cyclo-CH(CH2CH3)CH2CH2CH2CH2CH2 adsorption structure on Mo(110) by RPBE//rev-vdW-DF2 (remark: the same calculation in rev-vdW-DF2 missed its lab check) -> ΔE_ads (negative for stable adsorption) 0.47 eV, formation energy referenced to gas-phase CH4 and H2 6.77 eV
sinoite (Si2N2O), H_i–B_Si center, charge -1, spin 1/2, about C1 symmetry, nucleus: H with 2 O at 2.29 to 2.49 Å and 2 N at 2.59 to 2.63 Å, part of the defect and with the most spin by PBEsol on HSE06 geometries (remark: this charge is never the stable one) -> isotropic ¹H HFCC a_iso 1310 MHz, electron–nuclear dipolar coupling A_dip of ¹H (A∥ = A_iso + 2A_dip) -1.54 MHz, spin-up minus spin-down electron count in the atom's Voronoi cell 0.819 electrons